With r2SCAN, we obtain for Ag2HgSiTe4 (space group I-42m, tetragonal) (remark: doubtful: the gap is so narrow that the bands may be inverted) a harmonic average of the effective mass of holes over crystal directions of 0.106 m_0.

With PBEsol, we obtain for ScInO3 (space group C2/m, monoclinic) an average of the 6 shortest interatomic distances from the Sc site of 2.133 Å.

Calculations on NbW2MoSi8 (space group Cmmm, orthorhombic) (-1.5% biaxial strain in the (100) plane) with r2SCAN yield a ΔE vs. the undeformed cell of 11.43 meV atom⁻¹ and a direction-averaged in-plane stress σip (positive for tension) of -9.180 GPa.

With HSE06@PBE, we obtain for TlGaSeTe (space group C2, monoclinic) a calculated smallest direct gap of 0.998 eV.

Calculations on Pb2HgF6 (space group I4/mmm, tetragonal) with PBEsol yield a unit-cell edge length a of 4.525 Å, a lattice constant c of 14.07 Å, a calculated density of 8.405 g/cm^3 and an average nearest-neighbor distance ⟨dNN⟩ of 2.321 Å.

Calculations on CsKTeCl6 (space group F-43m, cubic) (-1% uniaxial strain along [110]) with HSE06@PBE yield a calculated bandgap of 3.4 eV.

With r2SCAN, we obtain for WMoAl10 (space group P312, trigonal) a volume per atom of 15 Å^3/atom.

With r2SCAN+rVV10, we obtain for NbWS3Te (space group P3m1) (+1.5% biaxial strain in the (0001) plane) a density of states N(E) averaged over approximately EF ± 0.2 eV of 0.853 states/eV per atom.

Calculations on PdIn2Cu3Sn2 (space group Pm, monoclinic) (on the lattice of PdAg2Cu3Sn2) with PBE yield a density of states N(E) averaged over approximately EF ± 0.2 eV of 0.365 states/eV per atom.

With MEAM (force field), we obtain for CsCl-type PtAl (+1.5% biaxial strain in the (001) plane) (remark: without LO-TO splitting) a highest optical phonon frequency at Γ of 350 cm-1.

With PBEsol, we obtain for zinc-blende FeN (space group F-43m) (+1.6% uniaxial strain along [110]) a calculated bandgap of 0.0 eV.

Calculations on SnGeSi4 (space group Imm2, orthorhombic) (+1% biaxial strain in the (001) plane) with HSE06@PBE yield a calculated smallest direct gap of 0.785 eV.